DFT results

crystal	space group	system	functional	result
ReSSe	P-3m1	+3% isotropic strain within the (0001) plane	r²SCAN+D3(BJ)	density of states within about 0.2 eV of the Fermi level 1.065 states/eV per atom; mean in-plane stress, positive in tension 0.313 GPa
WN	F-43m	-	PBEsol+SOC	density of states within about 0.2 eV of the Fermi level 0.932 states/eV per atom; mean Fermi velocity 4.206 10⁵ m/s
WHf<sub>3</sub>C<sub>4</sub>	Pm-3m	-	PBE	density of states within about 0.2 eV of the Fermi level 0.300 states/eV per atom
La4InSnPb4	P4/m	-	AM05	density of states within about 0.2 eV of the Fermi level 0.522 states/eV per atom
SiTi	I-4m2	using the SiGa cell parameters	LDA	density of states within about 0.2 eV of the Fermi level 0.419 states/eV per atom; mean Fermi velocity 3.825 10⁵ m/s
hcp Rh	P63/mmc	-	PBE	density of states within about 0.2 eV of the Fermi level 1.733 states/eV per atom
ordered Ge<sub>0.5</sub>Si<sub>0.5</sub>PCl	Pmm2	-	r²SCAN+rVV10	density of states within about 0.2 eV of the Fermi level 0.310 states/eV per atom
SiGa	P6<sub>3</sub>mc	-	SCAN	density of states within about 0.2 eV of the Fermi level 0.381 states/eV per atom; mean Fermi velocity 9.099 10⁵ m/s